DFT results

Task: estimate the DFT (r2SCAN) result for FeCo<sub>2</sub> (C2/m, no. 12).
Answer: shear elastic modulus 113 GPa, modulus of elasticity in tension 286 GPa, Poisson ratio 0.26, density 8.55 g/cm^3, B 200 GPa and A^U 0.67

Task: estimate the DFT (r2SCAN) result for Sc6Sb5Se (C2/m).
Answer: L* 71, color coordinate a* 1, color parameter b* 0.00 and C* (CIELAB color) 1

Q: What does r2SCAN+rVV10 give for UO2(C2O4)·3H2O (P21/c)?
A: The energy separation ΔE to the next valence band is 0.00 eV.

Task: estimate the DFT (r2SCAN) result for Ti<sub>4</sub>In<sub>2</sub>BN (P-3m1, no. 164).
Answer: N_3d(E<sub>F</sub>) of Ti in states/(eV·Ti atom) 0.91, N_5s(E<sub>F</sub>) of In in states/(eV·In atom) 0.029, N_5p(E<sub>F</sub>) of In in states/(eV·In atom) 0.14, N_2p(E<sub>F</sub>) of B in states/(eV·B atom) 0.073 and N_2p(E<sub>F</sub>) of N in states/(eV·N atom) 0.015

Task: estimate the DFT (r2SCAN) result for AlTa4S8 (P63/mmc).
Answer: per-atom electron population of the occupied Al(3p) states 1.7, per-atom electron population of the occupied Ta(5d) states 4.0, per-atom electron population of the occupied S(3p) states 4.5 and normalized first moment of the occupied S 3p projected density of states about E<sub>F</sub> -4.11 eV

Q: What does r2SCAN+rVV10 give for Fr<sub>2</sub>InAmI<sub>6</sub> (Fm-3m, no. 225)?
A: The size of the spin moment per americium atom with spin-orbit interaction included is 6.12 Bohr magnetons.

Task: estimate the hybrid DFT (HSE06) result for Mg<sub>2</sub>FeAsO<sub>6</sub> (R3, no. 146).
Answer: computed bandgap energy 3.68 eV

Task: estimate the DFT (r2SCAN) result for Fe<sub>2</sub>Pd<sub>8</sub>Al (C2/m, no. 12).
Answer: per-atom electron population of the occupied Fe(3d) states 6.4, normalized first moment of the occupied Fe 3d projected density of states about E<sub>F</sub> -3.92 eV, per-atom electron population of the occupied Pd(4d) states 9.3, normalized first moment of the occupied Pd 4d projected density of states about E<sub>F</sub> -3.00 eV, per-atom electron population of the occupied Al(3p) states 2.0 and normalized first moment of the occupied Al 3p projected density of states about E<sub>F</sub> -3.82 eV

Task: estimate the DFT (r2SCAN) result for SrCeV2O8 (I-4m2).
Answer: effective electron mass in the c direction 12 m0

Q: What does DFT (r2SCAN) give for Y<sub>6</sub>CS<sub>5</sub> (C2/m, no. 12)?
A: The bare intraband plasma frequency ħω_p is 4.46 eV, the unscreened plasma energy (minimum over polarisation directions) is 4.17 eV, the lowest plasmon frequency is 2.23 eV, the optical transparency window width ΔE above the plasmon is 0.00 eV, the −Re(ε)/Im(ε) at a wavelength of 633 nm is 1.3 and the α<sub>s</sub> (opaque sample) is 42 %.

Task: estimate the DFT (r2SCAN) result for La<sub>2</sub>RuCu<sub>3</sub>Sn<sub>4</sub> (P-4m2, no. 115).
Answer: N(E<sub>F</sub>) 0.39 per eV per atom

Q: What does r2SCAN+rVV10 give for ErYO<sub>2</sub>Br<sub>2</sub> (P4mm, no. 99) (remark: 4f levels left out)?
A: The computed bandgap energy is 4.85 eV.